DFT results

[DFT (PBEsol)] Co (P6_3/mmc, #194), (0001) cleavage through a layer of substitutional Re on Co sites, Re areal density 4.78 nm⁻², i.e. 1 per 4 in-plane primitive cells, uncharged cell, interlayer spacing 1.98 Å at the cut: maximum local magnetic moment at a rigid opening of 0.25 Å = 1.74 μB, maximum local magnetic moment at a rigid opening of 0.45 Å = 1.77 μB, maximum local magnetic moment at a rigid opening of 0.54 Å = 1.77 μB, maximum local magnetic moment at a rigid opening of 0.65 Å = 1.78 μB, maximum local magnetic moment at a rigid opening of 0.9 Å = 1.78 μB, maximum local magnetic moment at a rigid opening of 1.4 Å = 1.78 μB